DFT results

harmonic transition-state theory on RPBE//rev-vdW-DF2 gives decomposition of adsorbed HCOOH to adsorbed HCO and adsorbed OH on Mo(321) with 7.2 preadsorbed Cl atoms per nm² (supercell area of 1.11 nm²) a log10 kb (s⁻¹ per site, unit coverages) at 300 °C of -5.2.